Simulation summary

alpha-Sn (Fd$\bar{3}$m) | GGA-PBE | Poisson's ratio (Hill) 0.248 | empirical-model Hv 3.101 GPa | v$_{L}$ (polycrystal) 3.406 km/s | polycrystalline shear wave velocity 1.970 km/s | θ$_{D}$ from elastic constants 194.9 K; vs observed: Debye temperature 210 K (gray); Sn (I41/amd): Knoop hardness 6.8 kgf/mm² (10 g load, mechanically polished), transverse speed of sound 1670 m/s (298 K, rolled); Sn (phase not stated): longitudinal speed of sound 3.32 km/s (bulk (plate) velocity); Sn (tetragonal, I41/amd): Poisson's ratio 0.33 (298 K)
ilmenite CdSnO$_{3}$ (R$\bar{3}$) | GGA-PBEsol | mass per unit volume 7.143 g cm⁻³ | average nearest-neighbour interatomic distance 2.090 angstrom | lattice parameter along the a axis 5.484 angstrom | lattice parameter c 14.95 angstrom | average Cd-site bond length (6 nearest neighbors) 2.339 angstrom; vs observed: a = 5.453, c = 14.96 Å (ilmenite, 298 K); CdSnO3 (perovskite type, Pnma): density 7.615 g/cm³ (X-ray cell volume)